{"formula": "Ge(111), with one H on each top Ge atom, after replacing 7.2 H per nm² by Cl", "case": "removal of one surface atom as GeCl4(g), 1.25 nm² cell", "xc": "r2SCAN+rVV10", "remark": "not checked against measurements; an upper bound", "E_removal (easiest site found, any ligands from the surface) [eV]": 5.15}